Simulation summary

rev-vdW-DF2 predicts that CH<sub>3</sub> adsorbed on the C-precovered (9.5 nm⁻²), Al/Sc-terminated Al<sub>3</sub>Sc(111) surface (slab cell with a surface area of 1.16 nm²) (remark: the surface itself rearranges; the layer rearranges into a lower form than its reference; an adsorbed state may be short-lived; may include a further rebuilding of the surface) has a q<sub>ads</sub> (Bader) of -0.78 e, an adsorption-induced work function change of -0.24 eV and a maximum harmonic vibrational wavenumber of the adsorbate of 2936 1/cm.
r2SCAN predicts that interstitial Ni at the core of the basal 30° Shockley partial dislocation with Si core atoms in hexagonal carborundum (SiC) (P6<sub>3</sub>mc, hexagonal) (4H polytype, Burgers vector 1/3⟨1-100⟩, line along ⟨11-20⟩, glide plane (0001), core structure: glide set, with its core atoms paired along the line, one defect per 12.3 Å of line) (remark: not checked against measurements) has a Fermi level above the bulk VBM at which the defect at the core changes between charge states +1 and 0 of 1.01 eV and a Fermi level above the bulk VBM at which the defect in the bulk changes between charge states +1 and 0 of 0.23 eV.
r²SCAN ΔSCF predicts that substitutional Y (Y<sub>Ge</sub>) in diamond-cubic germanium (Fd-3m, cubic) (at the measured lattice, charge +1, atom: Ge with 4 Ge at 2.44 to 2.63 Å and 1 Y at 2.89 Å, 2.9 Å from the defect) (remark: such values missed their lab check; one k-point can split like atoms by about 0.3 eV) has an initial-state term of ΔE<sub>B</sub>(Ge 2p) (defective minus perfect crystal) of 0.35 eV.
HSE06 + Boltzmann transport with a constant mean free path gives L12 TiPt<sub>3</sub> (Pm-3m, cubic) (after r2SCAN structural relaxation) (remark: the same calculation in r2SCAN missed its lab check; the mean Hall coefficient's sign depends on the scattering that is assumed; may not be converged) an ordinary R<sub>H</sub> (295 K, B → 0) of -26.6 ×10⁻¹⁰ m³/C.